DFT results

As1 In3 P2 (Cm) (Cm order with 50% unlike pairs) was studied in PBEsol+D3, where its heat of formation equals -0.20 eV/atom.